First-principles data

adsorbate-free InP(110), neutral Mg atom on In's site, 1.47 nm² cell by rev-vdW-DF2//r²SCAN+rVV10 (remark: r2SCAN+rVV10 missed its lab check) → segregation energy, 6th atomic layer → first (top) atomic layer (negative = favourable) 0.12 eV, segregation energy from the sixth atomic layer to the second atomic layer, negative if favourable 0.06 eV, E_seg (layer 6 → layer 3), negative if favorable 0.01 eV, segregation energy to the 4th atomic layer from the 6th (negative = energetically favored) -0.01 eV
adsorbate-free AlAs(110), neutral S atom on As's site, 1.36 nm² cell by rev-vdW-DF2//r²SCAN+rVV10 (remark: r2SCAN+rVV10 missed its lab check; may include the trapping of the dopant's carrier) → segregation energy, 6th atomic layer → first (top) atomic layer (negative = favourable) -0.65 eV, segregation energy from the sixth atomic layer to the second atomic layer, negative if favourable -0.12 eV, E_seg (layer 6 → layer 3), negative if favorable -0.27 eV, segregation energy to the 4th atomic layer from the 6th (negative = energetically favored) -0.22 eV
adsorbate-free AlSb(110), neutral Zn atom on Al's site, 1.61 nm² cell by r²SCAN+rVV10 (remark: this method missed its lab check) → segregation energy, 6th atomic layer → first (top) atomic layer (negative = favourable) -0.39 eV, segregation energy from the sixth atomic layer to the second atomic layer, negative if favourable 0.03 eV, E_seg (layer 6 → layer 3), negative if favorable -0.03 eV, segregation energy to the 4th atomic layer from the 6th (negative = energetically favored) -0.01 eV